Simulation summary

SiPh(OMe)3 adsorbed on hydroxylated α-Al2O3(0001), with 15.3 bridging OH per nm², associative (non-dissociative) adsorption at 0.73 nm⁻² | r2SCAN+rVV10 | Bader charge on the adsorbate (net, positive for electron loss) 0.03 e | adsorption-induced change in vacuum level, ΔE_vac -0.39 eV
OH-terminated amorphous SiO2 (4.1 OH nm⁻²), reaction Ru(tmm)(CO)3 → Ru(tmm)(CO)2* + CO (Ru(tmm)(CO)3 = tricarbonyl(trimethylenemethane)ruthenium) at a full inhibitor layer of (tert-butyl)(dimethylamino)dimethylsilane (bound by SiMe2(tBu)(NMe2) + H* → SiC6H15* + C2H7N; 2.1 per nm²), less one molecule per cell,, in-plane cell area 1.45 nm², pressure of the gas 10 Pa | transition-state theory on ωB97M-V//r2SCAN+rVV10 (remark: not checked against measurements; one patch of a glass that a learned potential made; the slab has a lower form; with estimated vibrations) | kB T² d ln k/dT for the reaction from the adsorbed state at 250 °C 1.59 eV | base-10 logarithm of the unimolecular rate constant from the adsorbed state in s⁻¹ at 250 °C -3.4 | log10 of the rate constant of the reverse reaction in s⁻¹ at 250 °C 9.7 | log10 of the fraction of impinging molecules that react at 250 °C -14.8
Ir3Si (I4/mcm, No. 140), geometry optimized at the r²SCAN level | r2SCAN with spin–orbit coupling | ⟨vF⟩ 2.37 ×10⁵ m/s
an O dangling bond (backed by two Al) with added H near the interface of amorphous Al2O3 on monolayer MoS2, 0.9 Å into the amorphous Al2O3 from interface 2 | r2SCAN+rVV10 (remark: one site in one model; shallow levels aren't counted; a lower structure may be missing) | q (stable for all EF in the 1L-MoS2 gap) 0.00 e
Co substituting for Si at the (110) twin boundary in MnP-type NiSi, 1.47 solute atoms per nm² | r²SCAN (remark: not checked against measurements) | lowest segregation energy relative to the same kind of site in bulk NiSi (negative if bound) -0.83 eV
gas-phase dissociation GeCpMe3 → GeCpMe2 + CH3 | PBE0-D3(BJ)//ωB97X-D3(BJ) (remark: not checked against measurements) | bond dissociation energy D_0 3.30 eV
amorphous In-Ga-Zn oxide (In:Ga:Zn = 10:1:1), O atom (neighbours Zn at 1.99 Å (which has 4 O), In at 2.17 Å (5 O), In at 2.28 Å (6 O), In at 2.38 Å (6 O); 2.6 Å from the defect) at an O vacancy (charge +2; the missing O was bonded to 3 In; nearest metals In at 2.4 Å, In at 2.6 Å, In at 2.9 Å, In at 2.9 Å and Zn at 3.2 Å), 1 eV broadening, energy scale calibrated to ZnO's measured peak | LAK with a full core hole on r2SCAN geometries (remark: not checked against measurements; a learned potential made the glass) | peak absorption cross section at the oxygen K edge (1st peak out of 2) 1.06 Mb | O K-edge XANES peak height (absolute cross section, 2nd of 2 peaks) 0.68 Mb
non-crystalline In–Ga–Zn oxide with [In]:[Ga]:[Zn] = 3:1:1, Ga atom (with a share of the trapped electrons; neighbours O at 1.87, 1.91 and 1.95 Å; nearest metal In at 2.63 Å; 1.64 Å from the defect) at an O vacancy holding one H (charge -1; as H on metal; the missing O was bonded to 2 In and 2 Zn; nearest metals Ga at 1.6 Å, In at 1.6 Å, Zn at 2.1 Å, Ga at 3.2 Å and Zn at 3.4 Å) | HSE06 ΔSCF on r2SCAN geometries (remark: not checked against measurements; a learned potential made the glass; it may ionize in a larger cell; metals trap two of the electrons, and in HSE06 such forms are almost never as stable as charge +1; without the cell's charged background, about 0.2 eV higher per unit of positive charge) | core-electron binding energy shift ΔCEBE of Ga 2p from the Ga mean in the defect-free film -0.41 eV
Zn-doped anatase TiO2 with 1 Zn substituting for Ti and 1 oxygen vacancy per 16 formula units, most favorable arrangement found, cell and ions relaxed, space group Pm, axes referred to ideal anatase, a ≤ b | LDA (remark: not checked against measurements; includes local shifts around the defects) | mean Ti polar displacement ⟨ua⟩ 0.000 angstrom | average polar shift of Ti in the b direction 0.004 angstrom | average polar displacement of Ti along c 0.007 angstrom
non-crystalline In–Ga–Zn oxide with [In]:[Ga]:[Zn] = 4:1:1, O atom (neighbours Ga at 1.90 Å (which has 5 O), In at 2.12 Å (5 O), In at 2.17 Å (5 O), In at 2.35 Å (5 O); 3.16 Å from the defect) at an O vacancy (charge +2; the missing O was bonded to 2 In and 2 Zn; nearest metals In at 2.0 Å, Zn at 2.4 Å, In at 2.7 Å, Zn at 2.8 Å and In at 3.4 Å), spectral broadening 1 eV, measured ZnO peak used as the energy calibration standard | r2SCAN with a full core hole (remark: such values missed their lab check; a learned potential made the glass; includes a lasting rearrangement of the glass) | leading-edge position of the O K-edge XAS at σ_abs = 0.25 Mb 531.81 eV | O K-edge XAS centroid (528–548 eV) 538.50 eV | position of the 1st of 3 absorption peaks at the O K edge 534.5 eV | O K-edge NEXAFS peak energy (2nd peak out of 3) 536.6 eV | photon energy at the 3rd of 3 O K-edge absorption maxima 541.0 eV
gaseous Ru(EtCp)Et, name: ethyl(ethylcyclopentadienyl)ruthenium | B2GP-PLYP-D3(BJ)//ωB97X-D3(BJ) (remark: not checked against measurements) | vertical IE 6.78 eV | adiabatic ionisation potential (AIP) 6.41 eV | vertical first electron affinity 0.23 eV | adiabatic electron affinity (AEA) 0.44 eV | anion VDE 0.65 eV
gas-phase reaction SiCl2(CO) → SiCl2 + CO | PBE0-D3(BJ) | Si-C internuclear distance to the outgoing ligand in the undissociated reactant 2.087 angstrom | overall Wiberg-Mayer bond order between the leaving ligand and the rest of the complex 0.77 | relaxed force constant of the breaking bond 35 N/m | Bader charge of the leaving ligand in the reactant -0.13 e | electronic bond dissociation energy without fragment relaxation 23 kJ mol⁻¹